Crystal; Space group; System; Method; Remark; Result; measured
Sb2S3; -; sheet, +0.8% uniaxial strain along a shortest lattice vector; HSE06@PBE; -; calculated smallest direct gap 2.133 eV; -
α′-digallium trisulfide; Cc, monoclinic; -; r2SCAN; doubtful; harmonic average of the effective mass of holes over crystal directions 0.883 m0; -
gamma-CuBr; F-43m; -; LDA+U; -; calculated VBM–CBM gap 1.42 eV; band gap = 2.91 eV (zinc blende, 300 K)
Cs2NaZnF6; Fm-3m; -; HSE03+SOC; -; calculated VBM–CBM gap 0.00 eV; -
Fe2Pt; P-3m1; -; PBEsol+SOC; -; "density of states within about 0.2 eV of the Fermi energy 1.208 states/eV per atom; largest on-site spin moment 2.793 μB; magnitude of the largest atomic orbital magnetic moment 0.099 μB"; -
Ti₃Ru₅Al₄; Pmm2, orthorhombic; -; r2SCAN; -; density of states within about 0.4 eV of the Fermi energy 0.448 states/eV per atom; -
Cs₂PbZn₂S₄; C2/m, monoclinic; -0.8% biaxial strain in the (001) plane; r2SCAN; -; "a 15.83 Å; b-axis length 4.065 Å; c-axis lattice parameter 8.198 Å; D_calc 4.896 g/cm3; average nearest-neighbor distance 2.654 Å; d_min(Pb–first shell) 2.946 Å"; -
La₈Bi₂Te₄SeS; C2/m, monoclinic; -; PET-OMat-S (machine-learned potential); without LO-TO splitting; highest-frequency Γ mode without LO–TO splitting 209 cm⁻¹; -